Computed values

Crystal	Space group	System	Functional	Remark	Result
BeZnSe2	Cm	-0.8% uniaxial strain along [010]	HSE06 hybrid DFT	-	calculated smallest direct gap 3.436 eV; strain energy per atom 0.452 meV/atom; uniaxial stress (tension positive) -0.845 GPa
TaRhAu	No. 107	-1.2% biaxial strain parallel to (001)	DFT (PBEsol)	-	reflectivity at 589 nm 47.64 %; refractive index at 589 nm 4.848; optical extinction coefficient at a wavelength of 589 nm 1.685; refractive index at 193 nm 1.593; optical extinction coefficient at a wavelength of 193 nm 2.363
Ag3AuCd2O8	P-1	-	PET-OMAD-S (machine-learned potential)	-	mean atomic volume 12.4 Å³ per atom
HfCoSi	No. 62	-1.2% biaxial strain parallel to (001)	r2SCAN meta-GGA	-	calculated band gap E_g 0.00 eV
CsHgAs3O6	No. 146	-	HSE06@PBE	-	calculated band gap E_g 2.74 eV
W2Ru3Ni	Cm	+2.4% biaxial strain in the (100) plane, other dimensions held	DFT (PBEsol)	-	N(E) within ~0.2 eV of E_F 1.117 states/eV per atom; strain energy per atom 31.08 meV/atom; average in-plane stress (tensile positive) 14.07 GPa
Zr3Co2Cu	No. 123	-	DFT (PBEsol)	-	mean atomic volume 15.9 Å³ per atom
Al4N2PSb	No. 38	-	r2SCAN meta-GGA	-	N(E) within ~0.2 eV of E_F 0.241 states/eV per atom
Zr2IrNi3Si4	P-4m2	+1% biaxial strain in the (001) plane, other dimensions held	TPSS	-	N(E) within ~0.2 eV of E_F 0.410 states/eV per atom
RbCuMnTe2	No. 119	[001] axis strained uniaxially by -2.4%	HSE06 hybrid DFT	-	total magnetic moment per atom 1.00 Bohr magnetons per atom
AlSBr	No. 156	-	r2SCAN0	doubtful: it includes the strain energy of another functional's geometry	E − E(P21/m) 20.03 meV/atom
Ag3Cu2NiBi2	No. 160	-	SevenNet-l3i5 (machine-learned potential)	without LO-TO splitting	highest-frequency Γ mode without LO–TO splitting 157 1/cm